DFT results

When Mo on In's site next to interstitial F in bixbyite In2O3 (space group Ia-3) (in its lowest form at each charge) is calculated with DD-r²SCAN (remark: the supercell may bias an open shell's anisotropy; not checked against measurements), the lowest eigenvalue of the elastic dipole tensor in charge state +1, with the Fermi level at the VBM (positive for lattice expansion) is -1.5 eV, the middle of the three eigenvalues of the elastic dipole P, charge state q = +1, Fermi level pinned at the VBM, P > 0 for expansion is 1.1 eV and the largest elastic dipole eigenvalue at charge +1, Fermi energy at the valence-band maximum (positive if the lattice expands) is 4.8 eV.